First-principles data

Sr2ScTaO6 (#148)
functional: r²SCAN+D3(BJ)-ATM
E_f: -3.55 eV per atom

CdZn2TeSe2 (#8)
functional: DFT-PBEsol
lattice constant a: 13.90 Å
lattice constant b: 4.183 Å
unit-cell edge length c: 5.945 Å
ρ: 5.638 g/cm^3
mean nearest-neighbor separation: 2.501 Å
average bond length from Te to its 4 closest atoms: 2.656 Å

YAlCO (R-3m)
functional: MACE-MPA-0 (machine-learned potential)
lowest zone-center optical phonon frequency (negative if imaginary): 97.31 1/cm

2H-YCuO2, at 10 GPa
functional: AM05
volume: 14.1 Å³/atom

Ti4CoSi (#97)
functional: GAM
volume: 14.8 Å³/atom

GaAl6Sb7 (R3m)
functional: DFT (r2SCAN)
volume: 29.4 Å³/atom

YZrIr2Al (#119), +1.2% uniaxial strain along [001]
functional: DFT (r2SCAN)
lowest zone-center optical phonon frequency (negative if imaginary): 85.81 1/cm

Si6C3Sn2Ge (#42)
functional: SG4
G_Hill: 54.64 GPa
E_VRH: 140.1 GPa
VRH Poisson's ratio: 0.282
longitudinal acoustic velocity (polycrystalline average): 6.658 km/s
transverse sound velocity vt of the polycrystalline aggregate: 3.670 km/s
ΘD (elastic): 468.5 K

As3P (#2)
functional: PBEsol+D3(BJ)
remark: doubtful: it includes the strain energy of another functional's geometry
enthalpy of mixing ΔH_mix with respect to pure Cmce phosphorus and Cmce arsenic: 23.26 meV atom⁻¹

HfZrLi2 (P4mm)
functional: DFT-PBEsol
electronic DOS in a window of about ±0.2 eV centered on the Fermi energy: 0.680 states/eV per atom
avg. Fermi velocity vF: 2.684 10⁵ m/s
G_Hill: 20.83 GPa
E_VRH: 51.65 GPa
C11: 97.21 GPa
C12: 6.75 GPa

Au4H4SeS3 (#8)
functional: PET-OMat-S+D3(BJ) (machine-learned potential)
remark: doubtful: the cell and its end members may not have kept one structure
mixing enthalpy with respect to Aem2 AuHS and Aem2 AuHSe: 3.688 meV atom⁻¹

WAg5 (R32)
functional: AM05
E_f: 0.58 eV per atom

GeSb2Se2Te2 (R-3m), +1% biaxial strain in the (10-10) plane
functional: hybrid DFT (HSE06)
theoretical band gap Eg: 0.00 eV

Ti2TaMo3 (#65), +2% uniaxial strain along [100], other dimensions held
functional: DFT (r2SCAN)
mean nearest-neighbor separation: 2.724 Å
shortest Ta nearest-neighbour distance: 2.756 Å
longest Ta–X distance (X = first-shell neighbor): 2.803 Å

BeZnCd4Se6 (#8)
functional: GW (G₀W₀@r²SCAN)
theoretical band gap Eg: 2.17 eV

Na2SrMgBi2 (#115)
functional: PBE0
theoretical band gap Eg: 1.13 eV

ordered Hf0.5Zr0.5TaGe (#107)
functional: optB88-vdW
remark: doubtful: it includes the strain energy of another functional's geometry
E_f: -0.56 eV per atom

Cu3Al (I4/mmm)
functional: DFT (LDA)
electronic DOS in a window of about ±0.2 eV centered on the Fermi energy: 0.301 states/eV per atom
avg. Fermi velocity vF: 9.590 10⁵ m/s

TlAlNAs (#160)
functional: DFT (r2SCAN)
E_f: -0.05 eV per atom

β-gallium(III) nitride, at 12 GPa
functional: DFT (r2SCAN)
remark: doubtful: the result may have an error that comes from the set-up or the analysis
K0: 240 GPa
measured: GaN (P63mc) at ambient pressure: bulk modulus 204 GPa (300 K)

La2CuAu (R-3m), on the lattice of La2PtAu
functional: hybrid DFT (HSE06)
electronic DOS in a window of about ±0.2 eV centered on the Fermi energy: 1.238 states/eV per atom
avg. Fermi velocity vF: 2.453 10⁵ m/s

CsRbNa2Ti2O6 (Amm2)
functional: DFT (r2SCAN)
lattice constant a: 5.588 Å
lattice constant b: 5.950 Å
unit-cell edge length c: 11.07 Å
ρ: 4.115 g/cm^3
mean nearest-neighbor separation: 2.110 Å
shortest Cs nearest-neighbour distance: 2.873 Å

Sr2ZrAlO6 (#225)
functional: PET-OMAD-S (machine-learned potential)
G_Hill: 76.06 GPa
E_VRH: 196.4 GPa
C11: 286.1 GPa
C12: 91.66 GPa
C44: 64.50 GPa
VRH Poisson's ratio: 0.291

ordered CsBeP0.5As0.5 (#187)
functional: mTASK
electron effective mass m*: 0.37 m0